| Crystal | Symmetry | Functional | Theoretical widest gap in the density of states around EF [eV] | Theoretical energy gap between occupied and unoccupied states [eV] |
|---|---|---|---|---|
| Mo4S5Se3 | P3m1 | PBE+D3(BJ) | 0.496 | 0.496 |